HgTaNbO₆ (Pc); HSE; theoretical least direct gap: 4.56 eV; density: 8.14 g/cm³; energy above competing phases: 41 meV/atom
TlAu₃S₂ (P3̄m1); HSEsol; theoretical least direct gap: 1.88 eV; density: 9.43 g/cm³; energy above competing phases: 66 meV/atom
BeHfO₃ (R3̄c); PBE0; theoretical least direct gap: 7.54 eV; density: 7.48 g/cm³; energy above competing phases: 123 meV/atom
NaCrF₄ (P4̄2₁m); HSE; theoretical least direct gap: 5.47 eV
KLi₆AsS₂ (R3̄m); HSE; theoretical least direct gap: 2.67 eV
Na₂ZnSiTe₄ (I4̄); HSEsol; theoretical least direct gap: 2.62 eV; theoretical band gap with spin-orbit coupling: 2.23 eV; density: 4.22 g/cm³; energy above competing phases: 36 meV/atom
BiInTe₃ (R3m); r2SCAN+rVV10; theoretical least direct gap: 1.08 eV
bismuth orthoborate (R3m); HSE06+D3; theoretical least direct gap: 4.94 eV; density: 7.39 g/cm³
RbSrTaO₄ (P4/nmm); r²SCAN; theoretical least direct gap: 2.85 eV
SrCuScS₃ (P2₁/m); HSEsol; theoretical least direct gap: 1.43 eV; density: 4.01 g/cm³; energy above competing phases: 14 meV/atom
Hg₃IBr₅ (P31m); r2SCAN+rVV10; theoretical least direct gap: 2.08 eV
Ag2PdF6 (P-3m1); HSE; theoretical least direct gap: 2.89 eV
AgMg₂AlS₄ (Pmn2₁); HSE; theoretical least direct gap: 3.88 eV
magnesium indium selenide (P2₁/m); HSE; theoretical least direct gap: 1.84 eV
Na₃CoH₆ (Fm3̄m); HSE; theoretical least direct gap: 4.43 eV
LaBiTe₃ (C2/m); HSE; theoretical least direct gap: 1.16 eV